We ran r2SCAN on Ba2PtNpO6 (C2/m) and found that its E_f is -2.69 eV atom⁻¹.
We ran r2SCAN on Ca2Ta2O7 (Cmc21) and found that its E_f is -3.31 eV atom⁻¹.
When Ca2LaAu3 (Cmmm) is calculated with r2SCAN, the E_f is -0.84 eV atom⁻¹.
We ran r2SCAN on Sc2PtSi2 (Immm) and found that its E_f is -1.04 eV atom⁻¹.
We ran r²SCAN+rVV10 on HfCuBi (I4/mmm) and found that its E_f is -0.11 eV atom⁻¹.
When Nd2(C2O4)3·6H2O (P-1) is calculated with r²SCAN+rVV10, the E_f is -1.54 eV atom⁻¹.
When TaW5Mo3 (P-1) is calculated with r2SCAN, the E_f is -0.05 eV atom⁻¹.
We ran r2SCAN on AgZnGaAl2 (P21/m) and found that its E_f is 0.07 eV atom⁻¹.